{"compound": "F2Mn2OSe2Sr2", "space_group": "I4/mmm", "system": "substitutional S on the Se site (SSe), substituted fraction x = 1/8", "method": "DFT-r2SCAN", "ΔE_sub [eV]": -0.2}
{"compound": "CrCo5As (chromium cobalt arsenide)", "space_group": "P4/mmm", "system": "substitutional Ni on the Co site (NiCo) (12-fold site), substituted fraction x = 1/20", "method": "DFT-r2SCAN", "remark": "doubtful", "ΔE_sub [eV]": -0.1}
{"compound": "TiFe2Al5", "space_group": "I4/mmm", "system": "Cd substituting for Al (13-fold site), 1 in 20", "method": "MACE-MPA-0 (machine-learned potential)", "remark": "doubtful: it relaxed to a cell whose proportions differ from the given one's by over 8%", "ΔE_sub [eV]": 1.8}
{"compound": "Y5PtSe4", "space_group": "Fmmm", "system": "P substituting for Se (site 1 of 2), 1 in 12", "method": "DFT-PBEsol", "ΔE_sub [eV]": 0.3}
{"compound": "Mg-Ru-In compound MgRuIn2", "space_group": "Cmcm", "system": "substitutional Ag on the Ru site (AgRu), substituted fraction x = 1/6", "method": "DFT-PBEsol", "ΔE_sub [eV]": -0.2}
{"compound": "orthorhombic CuO2Sr", "system": "substitutional Re on the Cu site (ReCu), substituted fraction x = 1/8", "method": "DFT-r2SCAN", "remark": "doubtful: the cells may be in different spin or electronic states, so their differences needn't come from the stated change", "ΔE_sub [eV]": 0.3}
{"compound": "ordered ZnSn0.5Si0.5P2", "space_group": "I-4", "system": "substitutional Ge on the Si site (GeSi), substituted fraction x = 1/5", "method": "DFT (LDA)", "remark": "doubtful: it includes the strain energy of another functional's geometry", "ΔE_sub [eV]": 0.4}
{"compound": "scheelite-type zirconium orthogermanate", "system": "substitutional Te on the Ge site (TeGe), substituted fraction x = 1/4", "method": "N12", "ΔE_sub [eV]": 3.7}